First-principles data

Compound & Case & Theory & Remark & Si 2p3/2 core-electron binding energy (CEBE) from the adsorbate-free substrate's vacuum level on a scale anchored to one measured line [eV] & Si 2p3/2 binding energy shift relative to the substrate peak [eV] \\
\hline
clean (100) surface of silicon with p(2×2) ordering of buckled dimers & surface Si atom (bonded to 3 Si, and to O of the adsorbate; 0.2 Å below the adsorbate-free surface's top heavy atom) beside reacted SiMe3(OMe) (split into C3H9OSi (on Si) and CH3 (on Si)), at a coverage of 0.85/nm² & HSE06 ΔSCF on r2SCAN+rVV10 geometries & its lab check passed, but had no case like this; other products may be lower & 105.30 & 1.00 \\